Simulation summary

1T-SiTe2, Bi_Te, 1 in 36 | rVV10 (remark: doubtful) | DOS near EF (about ±0.4 eV) 0.520 states/eV per atom
Hf1 Rh6 Ti1 (P4/mmm, No. 123) | hybrid DFT (HSE06) | DOS near EF (about ±0.4 eV) 0.572 states/eV per atom
Au1 Ba1 Ge1 Zn2 (I4mm, No. 107), Zn_Ge^{0}, 25-atom cell | HSE12 | DOS near EF (about ±0.4 eV) 0.299 states/eV per atom
Sn4 Ti6 Zr1 (R-3m, No. 166), Sn_i^{0}, 33-atom cell | WC | DOS near EF (about ±0.4 eV) 0.952 states/eV per atom
Nb14 Sn1 Zn1 (P4/mmm, No. 123), Zr_Nb (site 1 of 5), 1 in 28 | DFT (PBEsol) | DOS near EF (about ±0.4 eV) 1.047 states/eV per atom
Sc3Te4 (Pbam), neutral Te interstitial, 28-atom cell | HSE12s | DOS near EF (about ±0.4 eV) 0.198 states/eV per atom
Ti2InS (R-3m), Zr substituting for Ti, 1 in 14 | vdW-DF3-opt2 | DOS near EF (about ±0.4 eV) 0.826 states/eV per atom
Pb1 Pd2 Sc2 (P4/mbm, No. 127), N_i^{0}, 30-atom cell | vdW-DF-C09 | DOS near EF (about ±0.4 eV) 0.545 states/eV per atom
Ca2 Mg1 Zn3 (P6_3/mmc, No. 194) | SOGGA11 | DOS near EF (about ±0.4 eV) 0.539 states/eV per atom
Mo3 Se4 Ta1 Te4 (P1, No. 1), Te_i^{0}, 24-atom cell | r2SCAN+rVV10 (remark: doubtful: the cells may differ in a second way, such as a distortion that only some of them made, so their differences needn't come from the stated change) | DOS near EF (about ±0.4 eV) 0.233 states/eV per atom
NbMoN (P3m1), Pb substituting for Nb, 1 in 9 | DFT-LDA | DOS near EF (about ±0.4 eV) 0.636 states/eV per atom
As3 Ni4 Y2 Zn1 (C222, No. 21), Cu_Ni (site 2 of 3), 1 in 12 | r2SCAN+rVV10 | DOS near EF (about ±0.4 eV) 0.483 states/eV per atom
Mo3 S6 Se2 V1 (Pm, No. 6), Vac_Se^{0} (next to 1 Mo and 2 V), 24-atom cell | r2SCAN+D3(BJ) (remark: doubtful: the average over energy may be far from the value at the Fermi level itself, and can even change the other way) | DOS near EF (about ±0.4 eV) 0.205 states/eV per atom
Sc2Co2Si (P-1), neutral Co vacancy, 30-atom cell | hybrid DFT (HSE06) | DOS near EF (about ±0.4 eV) 0.560 states/eV per atom
La10In3Sb3 (P-62m), neutral In-on-La antisite (14-fold site), 32-atom cell | r2SCAN+rVV10 | DOS near EF (about ±0.4 eV) 1.004 states/eV per atom
Al3 Cu2 Pt3 (P4mm, No. 99), Cu_Al^{0} (next to 6 Al, 4 Cu and 2 Pt), 32-atom cell | optB88-vdW | DOS near EF (about ±0.4 eV) 0.360 states/eV per atom
Ni6 P2 Sr1 (P4/mmm, No. 123), Ni_P^{0}, 36-atom cell | r2SCAN+rVV10 | DOS near EF (about ±0.4 eV) 0.942 states/eV per atom | spin polarisation near the Fermi level -32.96 % | max. atomic spin moment ms 0.883 μ_B
Nb4W3Mo4 (C2/m) | DFT (r2SCAN) | DOS near EF (about ±0.4 eV) 0.518 states/eV per atom
Ag1 La1 Pt4 (F-43m, No. 216), Cd_Ag, 1 in 4 | DFT (r2SCAN) | DOS near EF (about ±0.4 eV) 0.529 states/eV per atom
C7 Nb2 Ta4 V1 (R3m, No. 160), Si_C (site 6 of 7), 4.76% Si | DFT (r2SCAN) | DOS near EF (about ±0.4 eV) 0.359 states/eV per atom
In2 La1 Rh1 (Cmcm, No. 63), Co_Rh, 1 in 8 | DFT (r2SCAN) | DOS near EF (about ±0.4 eV) 0.435 states/eV per atom
keithconnite (Pd20Te7), N_Te (12-fold site), 1 in 7 | HISS | DOS near EF (about ±0.4 eV) 0.340 states/eV per atom
MnNi5Sb (P4/mmm), neutral Sb-on-Ni antisite (12-fold site), 28-atom cell | DFT (PBEsol) | DOS near EF (about ±0.4 eV) 0.796 states/eV per atom | spin polarisation near the Fermi level 8.44 % | M_tot per cell 17.25 μ_B | max. atomic spin moment ms 3.055 μ_B
Ag1 La4 Zn3 (P4/mmm, No. 123), Y_La (next to 4 Ag, 6 La and 4 Zn), 1 in 16 | hybrid DFT (HSE06) | DOS near EF (about ±0.4 eV) 0.770 states/eV per atom